First-principles data

With SevenNet-l3i5 (machine-learned potential), we obtain for Be$_{2}$HgZnTe$_{4}$ [Cm] a bulk modulus B$_{0}$ of 44 GPa.
With PET-MAD-S 1.6 (machine-learned potential), we obtain for Zr$_{3}$RhGa$_{3}$Ge$_{2}$ [P$\bar{6}$2m] a bulk modulus B$_{0}$ of 132 GPa.
With PBEsol, we obtain for Sb$_{2}$AlP$_{2}$As [P$\bar{3}$m1] a bulk modulus B$_{0}$ of 87 GPa.
Calculations on Cr$_{3}$FeAl$_{4}$ [P4/mmm] with PBEsol (remark: not the ground state) yield a bulk modulus B$_{0}$ of 141 GPa.
Calculations on PbGe$_{5}$ [P3m1] with PET-OMat-S (machine-learned potential) yield a bulk modulus B$_{0}$ of 47 GPa.
Calculations on AuInSn [P4$_{2}$/mmc] with PET-OMAD-S (machine-learned potential) yield a bulk modulus B$_{0}$ of 66 GPa.
Calculations on B$_{3}$N$_{2}$P [C222] with PBEsol yield a bulk modulus B$_{0}$ of 268 GPa.
With HSE06, we obtain for CaPt$_{2}$Sn [P4/mmm] a bulk modulus B$_{0}$ of 113 GPa.
With PET-OMat-S (machine-learned potential), we obtain for NbVB$_{2}$ [Pmc2$_{1}$] a bulk modulus B$_{0}$ of 260 GPa.
Calculations on MgPdO$_{3}$ [R$\bar{3}$] with PET-OMat-S (machine-learned potential) yield a bulk modulus B$_{0}$ of 153 GPa.
Calculations on titania(B) with r2SCAN yield a bulk modulus B$_{0}$ of 200 GPa. Measurements on TiO2 (rutile, P42/mnm) find a bulk modulus of 203 GPa (isothermal, pressure derivative assumed 4, static compression).
With PBEsol, we obtain for CoPdB$_{2}$ [Amm2] a bulk modulus B$_{0}$ of 273 GPa.
With PBEsol, we obtain for Ru$_{3}$Al$_{5}$ [Pmm2] a bulk modulus B$_{0}$ of 165 GPa.
Calculations on SrLaNaSSe2 [Cmcm] with PBEsol yield a bulk modulus B$_{0}$ of 42 GPa.
Calculations on In$_{3}$GaP$_{3}$Sb [Pmm2] with HSE06 yield a bulk modulus B$_{0}$ of 64 GPa.
With PBEsol, we obtain for In$_{3}$Ga$_{4}$SbAs$_{6}$ [Cm] a bulk modulus B$_{0}$ of 59 GPa.